Simulation summary

| compound | space group | case | functional | remark | result |
|---|---|---|---|---|---|
| Y₅Ge₃ | P6₃/mcm | K substitutional on Y (K_Y) (8-fold site), 1/20 substitution | PBEsol | - | density of states within about 0.4 eV of the Fermi level 0.580 states/eV per atom |
| MoAl₅ | C2/c | Pb substitutional on Mo (Pb_Mo), 1/6 substitution | HSEsol | - | density of states within about 0.4 eV of the Fermi level 0.304 states/eV per atom |
| SnGe₁₁ | R3 | - | BEEF-vdW | - | density of states within about 0.4 eV of the Fermi level 0.060 states/eV per atom |
| ScAu4 | C2/m | neutral Au vacancy, 30-atom cell | HISS | doubtful: the average over energy may be far from the value at the Fermi level itself, and can even change the other way | density of states within about 0.4 eV of the Fermi level 0.256 states/eV per atom |
| Ba₂As | Pnma | - | HSE06 | - | density of states within about 0.4 eV of the Fermi level 0.571 states/eV per atom |
| TiPtCu₄ | F-43m | Ta substitutional on Ti (Ta_Ti), 1/4 substitution | LDA | - | density of states within about 0.4 eV of the Fermi level 0.484 states/eV per atom |
| Ta2AlC MAX phase | P63/mmc | Ir substituting for Ta, 1 in 16 | PBEsol | - | density of states within about 0.4 eV of the Fermi level 0.359 states/eV per atom |
| Rh₄ZnGe₂ | P4/mmm | - | PBEsol | - | density of states within about 0.4 eV of the Fermi level 0.360 states/eV per atom |
| GeSi5C2 | P3m1 | - | LAK | - | density of states within about 0.4 eV of the Fermi level 0.144 states/eV per atom |
| ThCr2Si2-type BaRu₂As₂ | I4/mmm | Cr substitutional on Ru (Cr_Ru), doped with 10% chromium | r²SCAN | - | density of states within about 0.4 eV of the Fermi level 0.409 states/eV per atom; spin polarisation near the Fermi level -11.77 %; net spin moment of the cell 3.185 μB; largest spin moment on one atom 3.140 μB |
| ZrSbSe | C2/m | - | PBEsol | - | density of states within about 0.4 eV of the Fermi level 0.218 states/eV per atom |
| Ta3W3Mo2 | Amm2 | V substituting for Ta (next to 2 Mo, 2 Ta and 4 W), 1 in 12 | r²SCAN+SOC | - | density of states within about 0.4 eV of the Fermi level 0.582 states/eV per atom |
| Al | I4/mmm | substitutional Ru dopant (Ru_Al), doped with 6.25% ruthenium | WC | - | density of states within about 0.4 eV of the Fermi level 0.431 states/eV per atom |
| Sc₃ZrSn₂ | P-4m2 | neutral Zr vacancy (V_Zr), 24-atom host supercell | TM | - | density of states within about 0.4 eV of the Fermi level 0.992 states/eV per atom |
| Ti₂WMoTe₈ | Pmm2 | - | optB88-vdW | - | density of states within about 0.4 eV of the Fermi level 0.702 states/eV per atom |
| Hf2TiTaN | P4/mmm | Nb substituting for Hf, 1 in 12 | PBEsol | - | density of states within about 0.4 eV of the Fermi level 0.748 states/eV per atom |